When the etch step (*O)3Si(NH2) + HF(g) + HF(g) → (*O)2SiF(NH2) + *OH + HF(g) (HF breaking the Si-O back bond, with a second HF as the proton's relay) on NH2-terminated α-cristobalite SiO2(101) at 4.9 NH2 nm⁻² (lateral cell size: 1.63 nm²) is calculated with transition-state theory on rev-vdW-DF2//r2SCAN+rVV10 (remark: r2SCAN+rVV10 missed its lab check on barriers; a higher saddle may lie on the way; the products lie above the transition state; the surface is metastable, as it has a lower form; this method's largest rise lies between other states), the log10 of the rate constant in s⁻¹ for reaction from the adsorbed state at 25 °C is -11.7, the log10 of the rate constant in s⁻¹ for reaction from the adsorbed state at 250 °C is -1.5 and the log10 of the rate constant in s⁻¹ for reaction from the adsorbed state at 600 °C is 4.0.
We ran transition-state theory on r2SCAN+rVV10 on the etch step (*Ge)2(*GeH)Ge(OH) + H2O(g) + H2O(g) → (*Ge)(*GeH)Ge(OH)2 + *GeH + H2O(g) (H2O breaking the Ge-Ge back bond, with a second H2O as the proton's relay) on (2×1)-reconstructed Ge(100) surface with each dimer atom capped by a single H (lateral cell size: 1.28 nm²) (remark: this method missed its lab check on barriers) and found that its log10 of the rate constant in s⁻¹ for reaction from the adsorbed state at 25 °C is -17.7, its log10 of the rate constant in s⁻¹ for reaction from the adsorbed state at 250 °C is -5.2 and its log10 of the rate constant in s⁻¹ for reaction from the adsorbed state at 600 °C is 1.5.
When the etch step (*N)SiF3 + HCl(g) → *NH + SiClF3(g) (HCl breaking the last Si-N back bond; once the site has reacted with 2 HF) on a-Si3N4 with 4.3 NH2/nm² and 4.3 NH/nm² (initial coordination shell of the reacting Si: 3 F at 1.58, 1.58 and 1.58 Å plus 1 N at 1.67 Å, scissile bond 1.67 Å, supercell area 1.16 nm²) is calculated with transition-state theory on r2SCAN+rVV10 (remark: this method missed its lab check on barriers; a higher saddle may lie on the way; a proton is already shared or passed in the adsorbed state; its edge-sharing tetrahedra may be unusually reactive; one patch of a glass that a learned potential made; one site of one small amorphous model; the surface is metastable, as it has a lower form), the log10 of the rate constant in s⁻¹ for reaction from the adsorbed state at 25 °C is -11.2, the log10 of the rate constant in s⁻¹ for reaction from the adsorbed state at 250 °C is -1.1 and the log10 of the rate constant in s⁻¹ for reaction from the adsorbed state at 600 °C is 4.3.